DFT results

Cu2FeSiSe4 (space group Fmm2) | PBEsol | magnetization M 0.00 Bohr magnetons per atom
TiCoGe (space group P-62m), -3.6% uniaxial strain along [11-20] | PBEsol+SOC | magnetization M 0.01 Bohr magnetons per atom
Ca2CoO3 (calcium cobalt oxide) (space group P-3m1, trigonal), on the lattice of Ca2MnO3 | r2SCAN+rVV10 | magnetization M 0.50 Bohr magnetons per atom
Pt-Ni compound Pt7Ni2 (space group P-31m, trigonal), +0.8% biaxial strain in the (11-20) plane | r2SCAN | magnetization M 0.45 Bohr magnetons per atom